Simulation summary

rVV10 predicts that rhombohedral GeSe$_{2}$ [R$\bar{3}$m] (keeping the HfSe$_{2}$ lattice) has a N(E) within ~0.2 eV of E$_{F}$ of 0.689 states/eV per atom and a Fermi velocity averaged over the Fermi surface of 2.899 10⁵ m/s. SCAN+rVV10 gives AlB2-type ZrB$_{2}$ a N(E) within ~0.2 eV of E$_{F}$ of 0.098 states/eV per atom. DFT-LDA predicts that hexagonal BaAu [P6$_{3}$/mmc] (keeping the BaIr lattice) has a N(E) within ~0.2 eV of E$_{F}$ of 0.760 states/eV per atom and a Fermi velocity averaged over the Fermi surface of 4.241 10⁵ m/s. WC predicts that Ca2ScRuO6 [No. 225] (remark: not the ground state) has a N(E) within ~0.2 eV of E$_{F}$ of 0.349 states/eV per atom, an electron spin polarization in an energy window around E$_{F}$ of 19.86 % and a largest local spin magnetic moment μ$_{spin}$ of 1.337 Bohr magnetons.